Relaxed structures from a DFT study of Te on As's site at the Ga core of the Lomer edge dislocation in GaAs (F-43m)

They can include metastable forms and reference structures, such as a clean host or a free molecule. Learned potentials proposed many of the starting structures, and made any amorphous part.

The defect in the dipole's cell (As279Ga280Te, charge +1), relaxed in r2SCAN:
560
Lattice="19.9079 -20.1493 -2.0116 19.9108 20.1493 1.9971 0 0 16.0337" pbc="T T T"
Ga 19.921 -18.008 -0.008
As 22.004 -16.56 -0.009
As 18.056 -16.51 -0.008
Ga 24.427 -12.28 -0.01
Ga 20.436 -12.249 -0.008
Ga 16.542 -12.14 -0.006
Ga 12.63 -11.977 -0.005
As 26.507 -10.88 -0.01
As 18.529 -10.753 -0.007
As 22.45 -10.812 -0.009
As 10.615 -10.672 -0.004
As 14.636 -10.676 -0.006
Ga 8.632 -6.676 -0.003
Ga 12.598 -6.676 -0.005
Ga 16.5 -6.566 -0.006
Ga 20.374 -6.48 -0.009
Ga 24.382 -6.469 -0.01
Ga 28.47 -6.375 -0.011
Ga 32.58 -6.375 -0.012
As 10.614 -5.362 -0.005
As 6.725 -5.226 -0.004
As 14.505 -5.226 -0.006
As 18.362 -5.044 -0.009
As 22.323 -5.031 -0.009
As 26.36 -4.975 -0.011
As 34.69 -4.976 -0.013
As 30.525 -4.853 -0.012
Ga 9.396 -1.245 0.001
Ga 11.835 -1.245 0.001
Ga 5.502 -0.858 -0.016
Ga 15.727 -0.857 -0.02
Ga 1.516 -0.752 -0.002
Ga 19.715 -0.752 -0.009
Ga 23.74 -0.702 -0.009
Ga 37.31 -0.702 -0.014
Ga 27.825 -0.62 -0.011
Ga 33.226 -0.62 -0.013
As 19.538 -19.408 1.998
Ga 18.283 -15.095 1.997
Ga 22.244 -15.142 1.998
As 20.321 -13.67 1.997
As 24.335 -13.73 1.997
As 16.472 -13.516 1.998
Ga 18.53 -9.36 1.998
Ga 22.455 -9.367 1.995
Ga 26.5 -9.388 1.995
Ga 30.525 -9.392 1.998
Ga 10.615 -9.331 2
Ga 14.626 -9.332 1.998
As 8.606 -8.016 2.001
As 12.623 -8.016 1.999
As 16.578 -7.933 1.998
As 20.472 -7.902 1.996
As 24.464 -7.929 1.994
As 28.511 -7.872 1.994
Ga 10.615 -4.034 2
Ga 6.838 -3.87 2.001
Ga 14.393 -3.87 1.999
Ga 18.177 -3.638 1.997
Ga 22.142 -3.601 1.995
Ga 26.227 -3.52 1.994
Ga 34.823 -3.52 1.992
Ga 30.525 -3.359 1.993
As 8.787 -2.517 2
As 12.443 -2.518 2
As 5.103 -2.231 2.002
As 16.127 -2.23 1.998
As 20.061 -2.155 1.997
As 24.067 -2.12 1.995
As 36.982 -2.12 1.99
As 28.227 -2.023 1.994
As 32.823 -2.023 1.992
Ga 7.863 1.778 2.002
Ga 13.361 1.782 1.999
Ga 3.983 2.085 2.003
Ga 17.248 2.085 1.997
Ga 21.219 2.141 1.996
Ga 25.141 2.204 1.996
Ga 35.91 2.205 1.99
Ga 28.794 2.683 1.993
Ga 32.256 2.683 1.992
Te 10.617 3.054 2
As 6.142 3.498 2.002
As 15.089 3.497 1.999
As 19.136 3.589 1.997
As 23.084 3.639 1.996
As 26.774 3.935 1.994
As 34.276 3.935 1.992
As 30.525 4.281 1.993
Ga 8.603 7.739 2.001
Ga 12.63 7.739 2
Ga 16.713 7.869 1.998
Ga 20.706 7.9 1.997
Ga 24.598 8.009 1.995
Ga 28.511 8.172 1.994
As 10.616 9.254 2
As 14.633 9.269 1.999
As 18.69 9.337 1.998
As 22.611 9.397 1.995
As 26.504 9.472 1.994
Ga 24.641 13.583 1.994
Ga 16.76 13.68 1.998
Ga 20.767 13.668 1.996
As 18.818 15.119 1.997
As 22.779 15.104 1.994
Ga 19.937 -18.006 4.001
As 22.031 -16.565 4.001
As 18.066 -16.511 4.001
Ga 24.425 -12.278 4.003
Ga 20.435 -12.248 4.002
Ga 16.542 -12.14 4.003
Ga 12.63 -11.977 4.004
As 26.503 -10.875 4.002
As 18.529 -10.752 4.002
As 22.449 -10.81 4
As 10.615 -10.672 4.004
As 14.636 -10.676 4.003
Ga 8.632 -6.676 4.005
Ga 12.598 -6.676 4.003
Ga 16.5 -6.566 4.003
Ga 20.374 -6.48 4.001
Ga 24.382 -6.468 3.999
Ga 28.47 -6.374 3.999
Ga 32.58 -6.375 3.998
As 10.614 -5.362 4.005
As 6.725 -5.226 4.006
As 14.505 -5.226 4.004
As 18.362 -5.044 4.002
As 22.323 -5.03 4
As 26.359 -4.975 3.998
As 34.69 -4.975 3.996
As 30.525 -4.853 3.997
Ga 9.396 -1.245 3.999
Ga 11.835 -1.245 3.999
Ga 5.502 -0.858 4.021
Ga 15.727 -0.857 4.015
Ga 1.516 -0.752 4.009
Ga 19.715 -0.752 4.002
Ga 23.74 -0.702 4
Ga 37.31 -0.702 3.995
Ga 27.825 -0.62 3.998
Ga 33.226 -0.62 3.996
As 13.531 0.484 4.046
As 3.651 0.685 4.012
As 17.58 0.685 4.005
As 21.601 0.742 4.001
As 25.631 0.816 4
As 35.42 0.817 3.995
As 29.283 1.346 3.998
As 31.768 1.346 3.997
Ga 6.38 4.914 4.026
Ga 14.852 4.913 4.022
Ga 18.896 5.008 4.004
Ga 22.857 5.053 4.001
Ga 26.682 5.307 3.998
Ga 34.369 5.307 3.996
Ga 30.526 5.579 3.997
As 8.558 6.239 4.015
As 12.675 6.239 4.014
As 16.805 6.418 4.005
As 20.82 6.479 4.002
As 24.668 6.633 3.999
As 28.517 6.839 3.998
As 32.534 6.84 3.996
Ga 14.641 10.761 4.005
Ga 18.686 10.782 4.003
Ga 22.611 10.789 4
Ga 26.515 10.816 3.999
As 16.677 12.22 4.003
As 20.668 12.247 4.001
As 24.563 12.216 3.999
As 12.63 12.277 4.004
Ga 19 16.548 4.002
Ga 22.964 16.511 4
As 21.08 17.994 4.001
As 7.699 0.482 4.051
Ga 10.617 4.749 4.155
As 19.547 -19.406 6.006
Ga 18.286 -15.095 6.005
Ga 22.25 -15.141 6.005
As 20.324 -13.672 6.005
As 24.34 -13.734 6.005
As 16.473 -13.517 6.007
Ga 18.529 -9.36 6.006
Ga 22.454 -9.366 6.005
Ga 26.498 -9.386 6.006
Ga 30.525 -9.393 6.005
Ga 10.615 -9.331 6.009
Ga 14.625 -9.332 6.007
As 8.606 -8.016 6.01
As 12.623 -8.015 6.008
As 16.577 -7.933 6.007
As 20.471 -7.901 6.006
As 24.463 -7.927 6.004
As 28.511 -7.872 6.003
Ga 10.615 -4.031 6.009
Ga 6.843 -3.866 6.009
Ga 14.388 -3.866 6.007
Ga 18.177 -3.638 6.009
Ga 22.14 -3.6 6.004
Ga 26.226 -3.519 6.003
Ga 34.824 -3.52 6.001
Ga 30.525 -3.358 6.002
As 8.79 -2.511 6.008
As 12.44 -2.512 6.009
As 5.104 -2.233 6.025
As 16.127 -2.232 6.02
As 20.059 -2.154 6.007
As 24.065 -2.119 6.004
As 36.984 -2.119 5.999
As 28.227 -2.023 6.002
As 32.823 -2.023 6.001
Ga 8.151 1.918 6.022
Ga 13.081 1.918 6.019
Ga 4.03 2.091 6.014
Ga 17.202 2.091 6.008
Ga 21.203 2.143 6.005
Ga 25.135 2.205 6.004
Ga 35.916 2.206 5.998
Ga 28.793 2.683 6.002
Ga 32.258 2.683 6.001
As 10.616 3.105 6.034
As 6.218 3.47 6.019
As 15.013 3.469 6.016
As 19.109 3.585 6.007
As 23.074 3.637 6.005
As 26.771 3.934 6.002
As 34.279 3.935 6
As 30.525 4.28 6.001
Ga 8.591 7.741 6.026
Ga 12.642 7.741 6.025
Ga 16.716 7.87 6.011
Ga 20.706 7.901 6.006
Ga 24.598 8.009 6.004
Ga 28.511 8.172 6.002
As 10.616 9.25 6.012
As 14.638 9.274 6.012
As 18.692 9.338 6.008
As 22.612 9.397 6.004
As 26.504 9.472 6.003
Ga 24.641 13.583 6.004
Ga 16.76 13.68 6.008
Ga 20.767 13.669 6.006
As 18.818 15.119 6.006
As 22.779 15.104 6.006
Ga 19.942 -18.005 8.009
As 22.037 -16.565 8.008
As 18.068 -16.511 8.009
Ga 24.428 -12.279 8.007
Ga 20.436 -12.249 8.009
Ga 16.542 -12.141 8.011
Ga 12.63 -11.977 8.012
As 26.508 -10.88 8.006
As 18.529 -10.753 8.01
As 22.45 -10.812 8.007
As 10.615 -10.672 8.012
As 14.636 -10.677 8.011
Ga 8.633 -6.675 8.014
Ga 12.597 -6.674 8.012
Ga 16.498 -6.565 8.011
Ga 20.373 -6.48 8.01
Ga 24.38 -6.466 8.007
Ga 28.47 -6.374 8.006
Ga 32.58 -6.374 8.005
As 10.614 -5.36 8.014
As 6.727 -5.224 8.014
As 14.503 -5.224 8.012
As 18.36 -5.044 8.013
As 22.321 -5.029 8.009
As 26.359 -4.974 8.007
As 34.691 -4.975 8.005
As 30.525 -4.852 8.006
Ga 9.398 -1.237 8.012
Ga 11.833 -1.238 8.012
Ga 5.541 -0.826 8.018
Ga 15.689 -0.826 8.013
Ga 1.528 -0.747 8.017
Ga 19.702 -0.747 8.01
Ga 23.735 -0.7 8.008
Ga 37.315 -0.7 8.003
Ga 27.823 -0.62 8.007
Ga 33.228 -0.62 8.005
As 7.745 0.526 8.018
As 13.485 0.527 8.015
As 3.667 0.691 8.018
As 17.563 0.691 8.012
As 21.592 0.743 8.009
As 25.627 0.817 8.009
As 35.424 0.818 8.003
As 29.282 1.346 8.006
As 31.768 1.346 8.005
Ga 10.616 4.644 8.031
Ga 6.396 4.918 8.021
Ga 14.836 4.918 8.018
Ga 18.89 5.009 8.011
Ga 22.855 5.053 8.009
Ga 26.681 5.307 8.007
Ga 34.37 5.307 8.004
Ga 30.526 5.579 8.005
As 8.578 6.218 8.017
As 12.654 6.218 8.016
As 16.8 6.414 8.012
As 20.817 6.477 8.01
As 24.666 6.632 8.007
As 28.516 6.838 8.006
As 32.535 6.839 8.005
Ga 14.643 10.763 8.016
Ga 18.687 10.783 8.012
Ga 22.612 10.789 8.009
Ga 26.515 10.817 8.008
As 16.678 12.222 8.013
As 20.669 12.248 8.01
As 24.564 12.217 8.008
As 12.63 12.277 8.013
Ga 19.002 16.55 8.011
Ga 22.965 16.511 8.013
As 21.082 17.995 8.011
As 19.546 -19.406 10.013
Ga 18.286 -15.095 10.013
Ga 22.25 -15.141 10.011
As 20.324 -13.672 10.012
As 24.34 -13.734 10.01
As 16.473 -13.517 10.015
Ga 18.529 -9.36 10.014
Ga 22.455 -9.367 10.011
Ga 26.498 -9.386 10.007
Ga 30.525 -9.393 10.006
Ga 10.615 -9.331 10.017
Ga 14.625 -9.332 10.015
As 8.606 -8.016 10.018
As 12.623 -8.016 10.016
As 16.576 -7.933 10.015
As 20.472 -7.903 10.013
As 24.463 -7.927 10.01
As 28.511 -7.872 10.009
Ga 10.615 -4.027 10.017
Ga 6.844 -3.864 10.018
Ga 14.387 -3.864 10.016
Ga 18.167 -3.629 10.014
Ga 22.137 -3.599 10.012
Ga 26.225 -3.519 10.011
Ga 34.826 -3.519 10.009
Ga 30.525 -3.358 10.01
As 8.789 -2.509 10.017
As 12.441 -2.51 10.017
As 5.116 -2.219 10.019
As 16.114 -2.218 10.014
As 20.054 -2.152 10.014
As 24.063 -2.119 10.012
As 36.986 -2.119 10.007
As 28.226 -2.022 10.011
As 32.824 -2.022 10.009
Ga 8.175 1.914 10.018
Ga 13.056 1.914 10.015
Ga 4.044 2.098 10.02
Ga 17.188 2.098 10.014
Ga 21.198 2.144 10.013
Ga 25.133 2.205 10.012
Ga 35.918 2.206 10.007
Ga 28.793 2.683 10.01
Ga 32.258 2.683 10.009
As 10.616 3.106 10.017
As 6.234 3.468 10.018
As 14.998 3.468 10.015
As 19.103 3.584 10.014
As 23.072 3.637 10.013
As 26.771 3.934 10.011
As 34.28 3.934 10.008
As 30.525 4.28 10.01
Ga 8.597 7.728 10.018
Ga 12.635 7.728 10.016
Ga 16.713 7.87 10.015
Ga 20.705 7.9 10.014
Ga 24.598 8.008 10.012
Ga 28.511 8.172 10.01
As 10.616 9.247 10.017
As 14.632 9.269 10.016
As 18.69 9.337 10.015
As 22.611 9.396 10.012
As 26.504 9.472 10.011
Ga 24.644 13.585 10.012
Ga 16.762 13.683 10.016
Ga 20.768 13.669 10.015
As 18.82 15.12 10.015
As 22.78 15.105 10.017
Ga 19.937 -18.006 12.017
As 22.031 -16.565 12.015
As 18.066 -16.511 12.017
Ga 24.425 -12.279 12.011
Ga 20.435 -12.248 12.016
Ga 16.542 -12.14 12.018
Ga 12.63 -11.977 12.02
As 26.503 -10.875 12.011
As 18.529 -10.753 12.018
As 22.449 -10.811 12.015
As 10.615 -10.672 12.021
As 14.636 -10.677 12.019
Ga 8.633 -6.675 12.021
Ga 12.597 -6.675 12.019
Ga 16.498 -6.565 12.019
Ga 20.373 -6.48 12.015
Ga 24.381 -6.468 12.015
Ga 28.47 -6.374 12.013
Ga 32.58 -6.375 12.012
As 10.614 -5.36 12.02
As 6.727 -5.224 12.021
As 14.503 -5.224 12.02
As 18.36 -5.045 12.014
As 22.322 -5.03 12.016
As 26.359 -4.975 12.014
As 34.691 -4.975 12.012
As 30.525 -4.853 12.013
Ga 9.399 -1.237 12.021
Ga 11.833 -1.237 12.021
Ga 5.541 -0.826 12.021
Ga 15.688 -0.826 12.016
Ga 1.528 -0.747 12.024
Ga 19.702 -0.747 12.017
Ga 23.735 -0.7 12.016
Ga 37.315 -0.7 12.011
Ga 27.823 -0.62 12.015
Ga 33.228 -0.62 12.013
As 7.745 0.527 12.018
As 13.485 0.527 12.015
As 3.667 0.691 12.022
As 17.563 0.691 12.015
As 21.592 0.743 12.016
As 25.627 0.817 12.016
As 35.424 0.818 12.011
As 29.282 1.346 12.014
As 31.768 1.346 12.013
Ga 10.616 4.644 12.003
Ga 6.396 4.918 12.016
Ga 14.836 4.918 12.013
Ga 18.89 5.009 12.017
Ga 22.855 5.053 12.017
Ga 26.681 5.307 12.015
Ga 34.37 5.307 12.012
Ga 30.526 5.579 12.014
As 8.578 6.218 12.018
As 12.654 6.218 12.017
As 16.8 6.414 12.018
As 20.817 6.477 12.017
As 24.667 6.632 12.016
As 28.516 6.838 12.015
As 32.535 6.839 12.013
Ga 14.643 10.763 12.016
Ga 18.687 10.782 12.018
Ga 22.612 10.789 12.016
Ga 26.515 10.816 12.015
As 16.678 12.222 12.019
As 20.669 12.246 12.018
As 24.564 12.217 12.016
As 12.63 12.277 12.02
Ga 22.974 16.52 12.017
Ga 19.005 16.551 12.019
As 21.087 17.998 12.018
As 19.538 -19.408 14.021
Ga 18.283 -15.096 14.021
Ga 22.244 -15.142 14.018
As 20.32 -13.67 14.02
As 24.335 -13.731 14.017
As 16.472 -13.516 14.023
Ga 18.53 -9.36 14.022
Ga 22.455 -9.367 14.019
Ga 26.5 -9.388 14.017
Ga 30.525 -9.392 14.013
Ga 10.615 -9.331 14.025
Ga 14.626 -9.332 14.023
As 8.606 -8.016 14.025
As 12.623 -8.015 14.023
As 16.578 -7.933 14.023
As 20.472 -7.902 14.021
As 24.464 -7.929 14.019
As 28.511 -7.872 14.018
Ga 10.615 -4.031 14.024
Ga 6.843 -3.866 14.026
Ga 14.388 -3.866 14.025
Ga 18.177 -3.638 14.017
Ga 22.14 -3.6 14.02
Ga 26.226 -3.52 14.019
Ga 34.824 -3.52 14.017
Ga 30.525 -3.359 14.018
As 8.79 -2.512 14.025
As 12.44 -2.513 14.025
As 5.103 -2.233 14.013
As 16.127 -2.232 14.009
As 20.059 -2.154 14.02
As 24.066 -2.12 14.02
As 36.984 -2.12 14.015
As 28.227 -2.023 14.019
As 32.823 -2.023 14.017
Ga 8.15 1.918 14.015
Ga 13.08 1.918 14.012
Ga 4.03 2.091 14.026
Ga 17.202 2.091 14.02
Ga 21.203 2.143 14.021
Ga 25.135 2.205 14.021
Ga 35.916 2.206 14.015
Ga 28.793 2.683 14.019
Ga 32.258 2.683 14.017
As 10.616 3.105 13.999
As 6.218 3.47 14.018
As 15.013 3.469 14.015
As 19.109 3.584 14.021
As 23.074 3.637 14.021
As 26.771 3.934 14.019
As 34.279 3.935 14.017
As 30.525 4.28 14.018
Ga 8.591 7.741 14.009
Ga 12.642 7.74 14.008
Ga 16.716 7.87 14.019
Ga 20.706 7.901 14.02
Ga 24.598 8.008 14.02
Ga 28.511 8.172 14.019
As 10.616 9.25 14.022
As 14.638 9.274 14.02
As 18.691 9.337 14.022
As 22.612 9.397 14.02
As 26.504 9.472 14.019
Ga 24.643 13.584 14.02
Ga 16.761 13.68 14.023
Ga 20.767 13.669 14.021
As 18.819 15.119 14.022
As 22.78 15.104 14.017
Ga 10.616 4.75 15.878
As 7.699 0.482 15.987
As 13.531 0.483 15.984
As 3.65 0.685 16.028
As 17.58 0.685 16.022
As 21.601 0.742 16.024
As 25.631 0.816 16.024
As 35.42 0.817 16.019
As 29.283 1.346 16.023
As 31.768 1.346 16.022
Ga 6.38 4.914 16.011
Ga 14.852 4.913 16.008
Ga 18.896 5.008 16.024
Ga 22.857 5.053 16.025
Ga 26.682 5.307 16.023
Ga 34.369 5.307 16.021
Ga 30.526 5.579 16.022
As 8.558 6.239 16.02
As 12.675 6.239 16.018
As 16.805 6.418 16.025
As 20.82 6.479 16.025
As 24.668 6.633 16.024
As 28.517 6.839 16.023
As 32.534 6.839 16.021
Ga 14.641 10.761 16.027
Ga 18.686 10.782 16.027
Ga 22.611 10.789 16.024
Ga 26.515 10.816 16.024
As 16.677 12.22 16.028
As 20.668 12.247 16.025
As 24.563 12.216 16.023
As 12.63 12.277 16.028
Ga 19.001 16.549 16.026
Ga 22.964 16.511 16.021
As 21.082 17.995 16.023
